Computed values

1. Zr6CoAs2 (P31m, no. 157), neutral missing Zr atom (13-fold site), supercell size: 27 atoms, reference: pure elements: r2SCAN+rVV10 formation enthalpy 3.15 eV
2. LaRu2Sb2 (Cmme, no. 67), substitutional Pt on the Ru site (5-fold site), 1/12 substitution: LDA density of states within about 0.4 eV of the Fermi energy 0.616 states/eV per atom
3. Sc2In2AlN5 (R-3m, no. 166): HSE12 calculated largest gap near EF 2.967 eV, calculated gap between the highest occupied and lowest unoccupied levels 2.967 eV
4. Cs2HfCl4Br2(100) surface (C2/m, no. 12), 12.7 Å thick film: PBEsol valence band maximum below the vacuum level 6.10 eV